Computed values

DFT (r2SCAN) predicts that SrCo2Sn8 (Cccm) has an average QTAIM atomic volume of Sr of 21.7 Å³, an average QTAIM atomic volume of Co of 14.4 Å³ and an average QTAIM atomic volume of Sn of 27.0 Å³.
DFT (r2SCAN) predicts that TmCu2Ge2 (No. 139) has an average QTAIM atomic volume of Tm of 15.7 Å³, an average QTAIM atomic volume of Cu of 13.8 Å³ and an average QTAIM atomic volume of Ge of 19.1 Å³.
r²SCAN+rVV10 predicts that Ba2CdS2I2 (No. 139) has an average QTAIM atomic volume of Ba of 28.2 Å³, an average QTAIM atomic volume of Cd of 16.6 Å³, an average QTAIM atomic volume of S of 27.9 Å³ and an average QTAIM atomic volume of I of 50.8 Å³.
DFT (r2SCAN) gives Sr2BiF2 (No. 139) an average QTAIM atomic volume of Sr of 18.5 Å³, an average QTAIM atomic volume of Bi of 52.4 Å³ and an average QTAIM atomic volume of F of 14.8 Å³.
r²SCAN+rVV10 predicts that C8H8N6O3 (No. 2) has an average QTAIM atomic volume of C of 8.4 Å³, an average QTAIM atomic volume of H of 4.8 Å³, an average QTAIM atomic volume of O of 15.9 Å³ and an average QTAIM atomic volume of N of 12.6 Å³.
DFT (r2SCAN) predicts that Y3ScGe2C (No. 71) has an average QTAIM atomic volume of Y of 16.6 Å³, an average QTAIM atomic volume of Sc of 11.3 Å³, an average QTAIM atomic volume of Ge of 38.9 Å³ and an average QTAIM atomic volume of C of 17.0 Å³.
DFT (r2SCAN) predicts that Tl2Ag2US4 (C2/m) has an average QTAIM atomic volume of Tl of 29.4 Å³, an average QTAIM atomic volume of Ag of 19.2 Å³, an average QTAIM atomic volume of U of 19.8 Å³ and an average QTAIM atomic volume of S of 26.1 Å³.
r²SCAN+rVV10 predicts that C7H8CuN4S2 (No. 2) has an average QTAIM atomic volume of Cu of 11.8 Å³, an average QTAIM atomic volume of C of 9.3 Å³, an average QTAIM atomic volume of N of 13.5 Å³, an average QTAIM atomic volume of H of 5.5 Å³ and an average QTAIM atomic volume of S of 29.0 Å³.
DFT (r2SCAN) predicts that pyrochlore Bi2Zr2O7 has an average QTAIM atomic volume of Bi of 17.6 Å³, an average QTAIM atomic volume of Zr of 10.1 Å³ and an average QTAIM atomic volume of O of 14.1 Å³.
r²SCAN+rVV10 gives CaYb2SbBr3 (P4/mmm) an average QTAIM atomic volume of Ca of 14.4 Å³, an average QTAIM atomic volume of Yb of 17.9 Å³, an average QTAIM atomic volume of Sb of 46.5 Å³ and an average QTAIM atomic volume of Br of 39.6 Å³.
r²SCAN+rVV10 gives AgHgSI (P212121) an average QTAIM atomic volume of Ag of 23.4 Å³, an average QTAIM atomic volume of Hg of 25.6 Å³, an average QTAIM atomic volume of S of 24.4 Å³ and an average QTAIM atomic volume of I of 41.9 Å³.
DFT (r2SCAN) predicts that CuSn2SeS3 (No. 166) has an average QTAIM atomic volume of Cu of 14.7 Å³, an average QTAIM atomic volume of Sn of 16.8 Å³, an average QTAIM atomic volume of Se of 29.5 Å³ and an average QTAIM atomic volume of S of 25.6 Å³.